Calculations on PdPt3Ge8 (space group Pm-3m, no. 221) with AM05 yield a refractive index at 193 nm of 1.272 and an extinction coefficient at 193 nm of 2.616. With DFT (r2SCAN), we obtain for Mg6Rh2Pt (space group P-3m1, no. 164) (+2% biaxial strain in the (0001) plane) (remark: doubtful: two programs disagree under PBEsol) a refractive index at 193 nm of 0.936. Calculations on K2PdH3Cl (space group Amm2, no. 38) with hybrid DFT (HSE06) (remark: doubtful: two programs disagree under PBEsol) yield a refractive index at 193 nm of 1.925. Calculations on ordered CdSe0.8Te0.2 (space group I4/mmm, no. 139) with DFT (r2SCAN) (remark: doubtful) yield a refractive index at 193 nm of 1.315. With DFT (PBEsol), we obtain for Mg2Lu2O5 (space group P63/mmc, no. 194) a refractive index at 193 nm of 2.360, an extinction coefficient at 193 nm of 0.819, a polarization-averaged long-wavelength refractive index of 1.931 and an optical birefringence (extraordinary minus ordinary) of -0.089. With DFT (PBEsol), we obtain for bismuth fluoride (BiF3) (space group P63/mmc, no. 194) (at 10 GPa) (remark: doubtful: two programs disagree under PBEsol) a refractive index at 193 nm of 2.537. Experiment gives BiF3 (cubic, Fm-3m) at ambient pressure a refractive index of 1.74 (at 589 nm). Calculations on Sr2Pt4Si3 (space group I-4m2, no. 119) with DFT (PBEsol) yield a refractive index at 193 nm of 1.518 and an extinction coefficient at 193 nm of 1.543. With DFT (r2SCAN), we obtain for corundum-type vanadium(III) oxide (space group R-3c, no. 167) a refractive index at 193 nm of 2.685. Calculations on Pt2Cu3Au3 (space group P2/m, no. 10) (P2/m order with 67% unlike pairs) with DFT (PBEsol) (remark: doubtful: two programs disagree under PBEsol) yield a refractive index at 193 nm of 1.408. With r2SCAN+rVV10, we obtain for γ-germanium monotelluride (space group Pnma, no. 62) a refractive index at 193 nm of 1.329 and an extinction coefficient at 193 nm of 1.718. As measured, GeTe (R3m) has a refractive index of 6. With SCAN, we obtain for AlB3N3P (space group Amm2) a refractive index at 193 nm of 2.421 and an extinction coefficient at 193 nm of 1.438. Calculations on Pt2Si3 (space group P63/mmc, no. 194) with DFT (PBEsol) (remark: doubtful: two programs disagree under PBEsol) yield a refractive index at 193 nm of 2.117.